Simulation summary

zinc-blende GaAs (F-43m), interstitial C, charge 0, spin 1, about Cs symmetry, nucleus: As with 4 Ga at 2.42 to 2.46 Å, 4.91 Å from the atom with the most spin, mean of 2 alike by r2SCAN on HSE06 geometries (remark: the isotropic part lacks core polarization; in a test radical the isotropic part was over 25% off the all-electron value) → Fermi contact hyperfine constant of ⁷⁵As 33.0 MHz, b(⁷⁵As) (anisotropic hf term, A∥ = a + 2b) 4.64 MHz